Calculated properties

We ran rev-vdW-DF2 on an ordered monolayer of the phosphonic acid C11H26NO3P (R-PO(OH)2 → RPO3H* + H*, R = 11-aminoundecyl, H* on a surface anion) on clean monoclinic HfO$_2$($\bar{1}$11) (4.58 molecules per nm², 2 per cell) (remark: this kind of calculation missed its lab check; a proton has passed between the heads, so the equation gives their average form) and found that its monolayer thickness (from the uncoated surface's top atom to the molecules', not counting H) is 14.8 Å.
When a calcium substitutional on silicon in zinc-blende GeSi (space group F$\bar{4}$3m, #216) (ordered model, neutral, Ca relaxed off the site, 1e20 defects/cm³) is calculated with PBEsol (partly with r2SCAN force constants) + T-matrix and Boltzmann transport (remark: the same calculation in r2SCAN missed its lab check; rough, as its electronic state depends on the k-points; the real, disordered material conducts heat much less well; rough, as an atom is too loosely held to be harmonic; rough, as it relaxed to another structure than r2SCAN's; that move may be an artifact of one k-point; rough, as its distortion may be an artifact of one k-point; sensitive to a small gap between the defect's levels), the lattice thermal conductivity at 200 K is 25.5 W/(m K), the lattice thermal conductivity at 400 K is 16.9 W/(m K) and the lattice thermal conductivity at 600 K is 13.5 W/(m K).
We ran r2SCAN+rVV10 on H/InP(110) with 5.4 H atoms nm⁻² adsorbed on the originally clean surface (1.47 nm² cell) and found that its mean Bader charge (added H bonded to 1 P) is -0.49 e and its mean H-P bond length (added H bonded to 1 P) is 1.419 Å.
When an O atom (bonded to 1 In, 1 Ga and 1 Zn; 3.01 Å from the defect) at interstitial H (charge +1; as a hydroxyl; nearest metals Zn at 2.5 Å, Zn at 2.5 Å, In at 2.5 Å, Ga at 2.8 Å and Ga at 2.8 Å) in a-In–Ga–Zn–O with cation ratio In:Ga:Zn = 4:2:3 is calculated with HSE06 on r2SCAN geometries (remark: such values missed their lab check; a learned potential made the glass), the quadrupole coupling C_Q of ¹⁷O is 3.27 MHz.
When the reaction Si-N + H2S → Si-SH + H-N of one molecule with one Si-N bond in amorphous-phase Si$_3$N$_4$ (at one 1.74 Å bond picked as typical, with the attacked Si bonded to 4 N, and the leaving N to 3 Si at angles of 109° and 130° to the bond, in the product) is calculated with r2SCAN+rVV10 (remark: a learned potential made the glass; other bonds change too; the attacked bond doesn't fully break), the Bader charge of the attacked Si is 3.02 e, the Bader charge of the leaving N is -2.06 e, the Bader charge of the molecule's S is -0.76 e and the Bader charge of the transferred H is 0.47 e.
We ran ωB97M-V//ωB97X-D3(BJ) on the gas-phase dissociation Ta(NtBu)(NH2)3⁻ → Ta(NH2)3⁻ + NtBu (remark: not checked against measurements; the ion is at best metastable) and found that its dissociation energy at 0 K is 5.81 eV.
We ran r2SCAN on HSE06 geometries on a nitrogen substitutional on carbon adjacent to a fluorine interstitial defect in 4H-silicon carbide (4H polytype, charge +1, spin 1/2, on the quasi-cubic site of C, about Cs symmetry, nucleus: Si with 4 C at 1.87 to 1.88 Å, 3.94 Å from the atom with the most spin, mean of 2 alike) (remark: this charge is never the stable one; rough, as it's sensitive to the k-mesh; the isotropic part lacks core polarization) and found that its isotropic ²⁹Si hyperfine coupling a is -4.66 MHz and its axial ²⁹Si hyperfine coupling b (A∥ = a + 2b) is -1.37 MHz.
When an extra F atom in amorphous Ti42Si8N50 (mean over cells, most stable site half filled in equilibrium with ideal F2 gas) is calculated with DFT-r2SCAN (remark: not checked against measurements; a most stable site has a host atom moved to another place, and a lower one may have been missed; a learned potential made the glass), the log10 of the gas pressure in bar (25 °C) is -152.4, the log10 of the gas pressure in bar (100 °C) is -120.1 and the log10 of the gas pressure in bar (400 °C) is -63.0.
When the Pd atom at the Σ3 twist boundary on the (110) plane of bcc Mo (one solute atom per 0.84 nm²) is calculated with DFT-r2SCAN (remark: not checked against measurements), the free-surface segregation energy from a substitutional site in bulk Mo (negative if bound) (solute at its most stable site on either fracture surface) is -1.32 eV.
When the perovskite polymorph of NaTaO$_3$ ((001) film at -2% biaxial strain, space group Pnma, pseudocubic axes a ≤ b, single domain at 0 K and fixed strain) is calculated with r2SCAN+rVV10 with its own Born charges and ε∞ (remark: this method missed its lab check; a very soft mode makes the permittivity uncertain normal to the film; functionals disagree over twofold along one direction; the soft mode is very sensitive to the pseudopotentials), the static permittivity along a is 59.8, the static permittivity along b is 59.8 and the static permittivity along c is 520.
We ran r2SCAN-D4//ωB97X-D3(BJ) on the gas-phase dissociative ionization e⁻ + GeMe3I → GeMe3⁺ + I + 2 e⁻ (remark: not checked against measurements) and found that its thermochemical threshold energy at 0 K is 9.50 eV.
We ran optB88-vdW//PBE0-D3(BJ) on the gas-phase reaction Ru(EtCp)(dmpd) → Ru(cyclo[C(CH2)CHCHCHCH])(dmpd) + CH3 (dmpd: 2,4-dimethylpentadienyl) (remark: not checked against measurements) and found that its reaction enthalpy at 298 K is 310.7 kJ/mol.
We ran PBEsol on r2SCAN geometries on Mo dissolved in rhodium (Rh) (space group Fm$\bar{3}$m, #225) (remark: the same calculation in r2SCAN missed its lab check on differences between solutes; this route is in doubt) and found that its equilibrium activation energy of diffusion by vacancies, from its most stable site is 4.33 eV.
We ran HSE06 on r2SCAN geometries on an O atom (neighbours Ga at 1.87 Å (which has 4 O), In at 2.21 Å (5 O), In at 2.34 Å (5 O), In at 2.52 Å (6 O); 2.53 Å from the defect) at an O vacancy holding one H (charge +1; as H on metal; the missing O was bonded to 2 In, 1 Ga and 1 Zn; nearest metals Zn at 2.0 Å, In at 2.1 Å, Ga at 2.3 Å, In at 2.5 Å and Zn at 3.2 Å) in amorphous In-Ga-Zn oxide (In:Ga:Zn = 3:1:2) (remark: such values missed their lab check; a learned potential made the glass) and found that its quadrupole coupling C_Q of ¹⁷O is -2.41 MHz and its field-gradient asymmetry η is 0.52.
We ran rev-vdW-DF2 on TaI4 adsorbed on Si-terminated TaSi2(10-12) (remark: this method missed its lab check on binding energies) and found that its harmonic free energy of adsorption at 10 Pa (200 °C) is -2.36 eV, its harmonic free energy of adsorption at 10 Pa (300 °C) is -2.07 eV and its harmonic free energy of adsorption at 10 Pa (400 °C) is -1.78 eV.
We ran CCSD(T)//ωB97X-D3(BJ) on the gas-phase dissociative ionization e⁻ + Me2O → OCH3⁺ (rearranged) + CH3 + 2 e⁻ (parent molecule: dimethyl ether) and found that its thermochemical threshold energy at 0 K is 10.67 eV.
When SiI$_3$N(C(CH$_3$)(NCH$_3$))(CH$_3$)_ads → SiI$_2$N(C(CH$_3$)(NCH$_3$))(CH$_3$)_ads + I_ads on IrSi(011) (Si termination, b < a < c) is calculated with rev-vdW-DF2, the Si-I distance in the transition state (breaking bond) is 2.58 Å, the magnitude of the transition state's imaginary frequency (rigid slab) is 15 cm-1, the net Bader charge on the adsorbate in the transition state is -0.24 e and the zero-point correction to the forward barrier is -0.01 eV.
When an O atom (bonded to 1 In, 2 Ga and 1 Zn; 2.83 Å from the defect) at an O vacancy (charge +2; the missing O was bonded to 1 In, 1 Ga and 2 Zn; nearest metals Zn at 2.2 Å, In at 2.5 Å, Ga at 2.7 Å, Zn at 3.0 Å and In at 3.5 Å) in a-InGaZnO$_4$ cooled at a rate of 3 × 10¹² K/s is calculated with DFT-r2SCAN (remark: such values missed their lab check; a learned potential made the glass; includes a lasting rearrangement of the glass), the quadrupole coupling C_Q of ¹⁷O is 3.05 MHz and the field-gradient asymmetry η is 0.59.
We ran r2SCAN+rVV10 on tetragonal (P42/nmc) ZrO2 with La on 6.25% of the cation sites and compensating vacancies on 1.56% of the O sites (clamped to the polar phase's (111) plane at +1% biaxial strain, in its own lowest orientation, one quasi-random Zr30La2O63 cell) and found that its mean Born effective charge of La is 4.25 e, its mean Born effective charge of Zr is 5.40 e and its mean Born effective charge of O is -2.71 e.
We ran ωB97X-D3(BJ) on gaseous ZnF(NH2) (name: amidofluorozinc) and found that its Zn-F distance is 1.751 Å, its Zn-N distance is 1.806 Å and its F-Zn-N angle is 176 degrees.
We ran CCSD(T)//ωB97X-D3(BJ) on gaseous MnH (name: manganese monohydride) (remark: not checked against measurements; a ground state's spin is unsure) and found that its vertical ionization energy is 7.12 eV, its adiabatic ionization energy is 7.05 eV, its vertical electron affinity is 0.79 eV and its adiabatic electron affinity is 0.81 eV.
When a Zn atom (bonded to 5 O at 1.96 to 2.35 Å) in a-In–Ga–Zn–O with cation ratio In:Ga:Zn = 5:1:3 (defect-free, quenched sample 2) is calculated with DFT-r2SCAN (remark: such values missed their lab check; a learned potential made the glass), the quadrupole coupling C_Q of ⁶⁷Zn is -12.1 MHz and the field-gradient asymmetry η is 0.42.
When the gas-phase dissociation TeCl(NMe2)⁻ → Te(NMe2) + Cl⁻ is calculated with ωB97M-V//ωB97X-D3(BJ) (remark: not checked against measurements), the dissociation energy at 0 K is 0.67 eV.
When an N dangling bond (backed by two Si) with added F near the interface of nitrided SiO2 on Si(001) (2.0 Å into the amorphous SiO2 from interface 2) is calculated with HISS (remark: one site in one model; the site was built around H, so may be tight; a lower structure may be missing; not checked against measurements), the binding energy (positive if bound) relative to a free F atom (charge 0 before and after) is 2.61 eV, the binding energy (positive if bound) relative to a free F atom (Fermi level at the VBM of Si) is 2.61 eV, the binding energy (positive if bound) relative to a free F atom (Fermi level at mid-gap of Si) is 1.96 eV and the binding energy (positive if bound) relative to a free F atom (Fermi level at the CBM of Si) is 1.26 eV.